Computed values

At the DD-PBE0 on HSE06 geometries level, Sn on Hf's site in monoclinic HfO2 (P21/c) (charge -1, spin 1/2, about C1 symmetry, nucleus: O with 3 Hf at 2.12 to 2.19 Å and 1 Sn at 2.31 Å, 2.31 Å from the atom with the most spin) (remark: this charge is never the stable one) shows an isotropic ¹⁷O hyperfine coupling a of -103 MHz, an axial ¹⁷O hyperfine coupling b (A∥ = a + 2b) of -12.0 MHz, a quadrupole coupling eQVzz/h of ¹⁷O of -0.82 MHz and a net spin on the atom (in its Voronoi cell) of 0.093 electrons.
According to r2SCAN on HSE06 geometries, Cu on Si's site in α-quartz SiO2 (P3221) (charge -1, spin 1, about C2 symmetry, nucleus: O with 1 Si at 1.59 Å and 1 Cu at 1.82 Å, 1.82 Å from the atom with the most spin, mean of 2 alike) (remark: in a test radical the isotropic part was over 25% off the all-electron value) has an isotropic ¹⁷O hyperfine coupling a of -36.9 MHz and an axial ¹⁷O hyperfine coupling b (A∥ = a + 2b) of -17.2 MHz.